DFT results

* MgZnMn2O6 [R3, No. 146], T = 300 K: r²SCAN+U median free path (heat carriers) 85 nm, median speed (heat carriers) 4.2 km/s, median lifetime (heat carriers) 18 ps
* V3O7 (trivanadium heptoxide) [Pmmn, No. 59], T = 300 K: r²SCAN+U+rVV10 median speed (heat carriers along the worst direction) 1.7 km/s, median lifetime (heat carriers along the worst direction) 6.8 ps
* Li3TbBi2 [P-3m1, No. 164]: r²SCAN + spin-orbit coupling (remark: The undoped crystal's own electrons and holes change the coefficient by 10 μV/K or more up to 10²⁰ per cm³ at 300 K, up to 10²⁰ at 600 K and up to 10²⁰ at 900 K, and the second set's often at heavier doping and lower temperature too. Those values, of which some even have their sign reversed, hang on the overlap, and on giving electrons and holes the same relaxation time. r2SCAN can close a real gap. In the DFT code and without spin-orbit coupling, HSE06 gives these bands a gap of 0.02 eV) undoped conductivity over relaxation time (a, 300 K) 30 ×10¹⁸ per Ω m s, undoped conductivity over relaxation time (a, 600 K) 33 ×10¹⁸ per Ω m s, undoped conductivity over relaxation time (a, 900 K) 39 ×10¹⁸ per Ω m s, undoped conductivity over relaxation time (c, 300 K) 32 ×10¹⁸ per Ω m s, undoped conductivity over relaxation time (c, 600 K) 33 ×10¹⁸ per Ω m s, undoped conductivity over relaxation time (c, 900 K) 35 ×10¹⁸ per Ω m s
* Y4GeO8 [Pnma, No. 62], T = 300 K: r2SCAN meta-GGA lattice thermal conductivity within one 100 nm grain (a) 2.0 W/(m K), lattice thermal conductivity within one 100 nm grain (b) 3.4 W/(m K), lattice thermal conductivity within one 100 nm grain (c) 3.3 W/(m K)
* CaZnO2 [P3121, No. 152], conduction-band electrons: HSE06 + spin-orbit coupling Seebeck coefficient at 300 K (doping 1e+18 per cm³) -374 μV/K, Seebeck coefficient at 300 K (doping 1e+19 per cm³) -187 μV/K, Seebeck coefficient at 300 K (doping 1e+20 per cm³) -55 μV/K
* CaNiP2O7 [P-1], at 600 K: r²SCAN+U lattice thermal conductivity 1.5 W/(m K), isotopically pure lattice thermal conductivity 1.5 W/(m K), lattice thermal conductivity in 100 nm grains 1.5 W/(m K), lattice thermal diffusivity 0.49 mm²/s, isochoric heat capacity 3.16 MJ/(m³ K), heat capacity weighted anharmonic linewidth percent of frequency 6.5
* LiAsSe2 [Cc, No. 9]: r2SCAN meta-GGA (remark: signs depend on the cell's orientation) ions' part of the Pockels coefficient (r33) -7.99 pm/V, ions' part of the Pockels coefficient (r23) 7.65 pm/V, ions' part of the Pockels coefficient (r31) 4.24 pm/V, ions' part of the Pockels coefficient (r51) -3.05 pm/V, ions' part of the Pockels coefficient (r53) 3.71 pm/V, ions' part of the Pockels coefficient (r13) -1.47 pm/V
* SmOCl (samarium oxychloride) [P4/nmm, No. 129], T = 300 K: r2SCAN meta-GGA lattice thermal conductivity 5.9 W/(m K), isotopically pure lattice thermal conductivity 6.0 W/(m K), lattice thermal conductivity in 100 nm grains 4.6 W/(m K), lattice thermal diffusivity 2.9 mm²/s, isochoric heat capacity 2.02 MJ/(m³ K), heat capacity weighted anharmonic linewidth percent of frequency 2.1